First-principles data

crystal & system & theory & mean length of the stretching bonds [Å] & Cartesian force constant between the bond's two atoms (along the bond) [eV/Å²] & share of the named motion in the band [%] \\
\hline
α-cristobalite SiO2(101) surface with 4.9 single silanol groups per nm² & band of the Mo-O stretch of O bonded to Mo and Si (mixed with the Si-O stretch of O bonded to Mo and Si; one mode per cell) at the reacting site before the step O-MoCl4* + N2H4 → O-MoCl3(NHNH2)* + HCl (earlier: MoCl5 binds at O-H and loses Cl as HCl), simulation cell of 1.6 nm² & r2SCAN+rVV10 & 1.791 & 28.7 & 40 \\